| Formula | Space group | System | Theory | Remark | Result |
|---|---|---|---|---|---|
| monoclinic ZrO2 | P21/c | C on O's site next to Ge on Zr's site, charge +4, at a 3-fold site of O, C1 symmetry | DFT (r2SCAN) | - | ⟨d(C–O)⟩ over 2 O neighbors of the defect C 1.270 Å; net μ_spin 0 Bohr magnetons |
| Hf₀.₅Zr₀.₅O₂ (Pca2₁) | - | (011)-oriented film at -3% epitaxial strain, biaxial, one Hf₁₆Zr₁₆O₆₄ special quasirandom structure, uniform switching through the Pbcm phase, oxygen ions passing through the cation planes | DFT (PBEsol) | not checked against measurements | spontaneous polarization P_s (half the switched charge along c) 65.2 μC/cm2 |
| bixbyite yttria | - | pair made of a Ge-for-Y substitution and a N-for-O substitution, charge -1, spin 1/2, on the Y site with 6 O at a mean 2.28 Å, about C1 symmetry, nucleus: N with 1 Ge at 1.82 Å and 3 Y at 2.30 to 2.41 Å, part of the defect, 1.82 Å from the atom with the most spin | hybrid DFT (HSE06) | this charge is never the stable one | local p-channel spin population (PAW-sphere projection) 0.108 electrons |
| Al(CH3)2Cl adsorbed on Al/Sc-terminated Al3Sc(111) precovered with 2.5 Me-amd per nm² | - | 2.03 nm² cell, Me-amd: N,N'-dimethylacetamidinate | optB88-vdW//rev-vdW-DF2 | the same calculation in rev-vdW-DF2 missed its lab check on clean surfaces | surface binding energy of the adsorbate, E_b (negative if bound) -1.36 eV |
| bare r-TiO₂(110) (rutile phase) | - | Cl atom (in Cl3Si; bonded to Si; Cl-Si 2.01 Å; one of 2 alike) of the adsorbed product of the step Si2Cl6 → SiCl3* + SiCl3* (SiCl3 = trichlorosilyl), adsorbed at a surface density of 0.87 × 10¹⁴ per cm² | PBEsol ΔSCF on r2SCAN+rVV10 geometries | its lab check passed, but had no case like this; the product may have lower forms | Cl 2p3/2 BE (vs. E_vac of the adsorbate-free surface, one-point calibration to experiment) 205.36 eV |
| Mo single adatom on graphene, 3% biaxial stretch | - | - | r2SCAN+rVV10 | this method missed its lab check on barriers; functionals disagree on its spin | adatom migration barrier for hopping in the most favorable direction 0.005 eV |
| a-InGaZnO (In:Ga:Zn = 2:1:1) | - | O atom (bonded to 3 In and 1 Ga; 2.25 Å from the defect) at an O vacancy (charge +2; the missing O was bonded to 1 In and 2 Ga; nearest metals Ga at 1.7 Å, Ga at 2.2 Å, In at 2.3 Å, Zn at 3.1 Å and In at 3.3 Å) | HSE06 on r2SCAN geometries | such values missed their lab check; a learned potential made the glass; includes a lasting rearrangement of the glass; the sign means little, as η is near 1 | electric quadrupole coupling constant C_Q of the O-17 nucleus -3.08 MHz |
| Pd_2 on hydroxylated monoclinic HfO₂(1̄11), terminal OH density 2.3 nm⁻², bridging OH density 2.3 nm⁻² | - | putative global minimum, unreacted with the surface | rev-vdW-DF2 | the same calculation in r2SCAN+rVV10 missed its lab check | energy gain per atom on clustering of isolated adatoms (positive if clustering is favourable) -0.17 eV; E_detach (one atom to an isolated adatom) -0.34 eV; energy per atom relative to the bulk metal 1.82 eV; binding energy per atom relative to free atoms (positive = bound) 2.20 eV |
| product complex of the gas-phase protolysis Ru(CH3)Cp(CO)2 + N2H4 → Ru(NH2NH)(CH3)(CO)2 + CpH | - | 2S+1 = 1 | ωB97X-D3(BJ) | - | ΔS(298 K, 1 bar) relative to separated reactants -167.1 J/(mol K); Σq_Hirshfeld (atoms of reactant 1) 0.00 e |
| Zn replacing Hf near the interface of an amorphous HfO₂ layer on amorphous InGaZnO₄ | - | at a depth of 2.6 Å in amorphous HfO₂ from interface 2, 6-fold coordinated by O | hybrid DFT (HSE06) | one site in one model | total spin magnetization in charge state -2 0.00 Bohr magnetons; Zn–O bond length, the shortest bond of the Zn atom, in charge state -2 1.948 Å; partial charge of the zinc atom from intrinsic atomic orbitals, charge state -2 1.52 e |
| a shorted capacitor of polar (Pca21) HfO2 (001) between Ti-ended TiN(111) electrodes | - | 8 cation planes thick, rock-salt TiN strained to fit the film, abrupt single-domain model, polarization counted from cubic fluorite, with 1/2 O removed for each outermost cation at its top interface | r2SCAN+rVV10 | not checked against measurements; electrons in the film probably pin an interface's barrier; such voltages were far off in lab checks, mostly with the wrong sign | top-minus-bottom electron barrier asymmetry at D = 0, expressed as a voltage -0.36 V |
| adsorbed WOCl₄ on tetragonal WSi₂(112) (Si termination, 6.4 Cl/nm² preadsorbed) | - | in-plane cell area 1.24 nm² | r2SCAN+rVV10//rev-vdW-DF2 | the same calculation in rev-vdW-DF2 missed its lab check on clean surfaces; the surface itself rearranges; an adsorbed state may be short-lived; the layer has a lower arrangement that the search missed; may include a further rebuilding of the surface; the clean surface was searched harder than the layer; it binds differently on the clean surface | change in adsorption energy relative to the clean surface (positive = weaker binding) 2.05 eV |
| a-InGaZnO (In:Ga:Zn = 3:1:2) | - | Zn atom (bonded to 4 O; 3.65 Å from the defect) at interstitial H (charge -1; as H on metal; nearest metals Zn at 1.6 Å, Zn at 1.8 Å, Zn at 3.0 Å, Zn at 3.6 Å and Ga at 3.7 Å) | LAK on r2SCAN geometries | such values missed their lab check; a learned potential made the glass; usually not the lowest form at this charge; includes a lasting rearrangement of the glass | ⁶⁷Zn quadrupolar coupling constant C_Q 13.0 MHz |
| monoclinic HfO2(001) between TaN(001) electrodes | - | interstitial O (3.4 Å into the electrode from the electrode's outer plane; nearest its centre are O at 0.0 Å, Ta at 2.0 Å and Ta at 2.0 Å) in a stack | PBEsol on r2SCAN geometries | atoms' shifts narrowly missed their lab check; one small model of the interface; the stack has a lower, rebuilt form; includes a wider rearrangement of the stack | defect-induced initial-state N 1s CLS of a single atom at 2.5 Å from the centre of the defect -0.11 eV; defect-induced initial-state N 1s CLS of a single atom at 3.2 Å from the centre of the defect 0.16 eV; defect-induced initial-state Ta 4f CLS of a single atom at 3.3 Å from the centre of the defect 0.16 eV; defect-induced initial-state N 1s CLS of a single atom at 3.3 Å from the centre of the defect 0.14 eV; defect-induced initial-state N 1s CLS of a single atom at 3.4 Å from the centre of the defect 0.01 eV; initial-state ΔBE(Ta 4f) due to the defect (single atom, lower ΔBE of 2 site types 3.5 Å from defect center) -0.06 eV |
| amorphous gallium zinc oxide with an atomic Ga:Zn ratio of 5:1 | - | Ga atom (with a share of the trapped electrons; neighbours O at 1.87, 1.87 and 1.91 Å; nearest metal Ga at 2.41 Å; 1.45 Å from the defect) at an O vacancy (charge 0; the missing O was bonded to 2 Ga and 1 Zn; nearest metals Ga at 1.4 Å, Ga at 1.6 Å, Zn at 2.3 Å, Ga at 2.8 Å and Ga at 3.2 Å) | HSE06 ΔSCF on r2SCAN geometries | not checked against measurements; a learned potential made the glass | Ga 2p core-level shift (CLS) from the mean Ga binding energy in the pristine film -0.38 eV |
| InGaZnO₄ (R3m) doped with tantalum to 4.9×10²⁰ atoms/cm³ (4% of the indium sites) | - | non-SOC calculation, crystal with distinct Ga and Zn layers, ordered array of charge-neutral dopants, undoped lattice constants from r2SCAN | LAK on r2SCAN geometries | the same calculation in HSE06 missed its lab check | ΔE_BM (pristine host, rigid-band model, equal electron density) 1.119 eV; optical effective mass m*_opt from rigidly filling the undoped host's conduction band with as many electrons 0.417 mₑ; unscreened plasma energy of the undoped host in the rigid-band approximation at the same electron concentration 1.80 eV |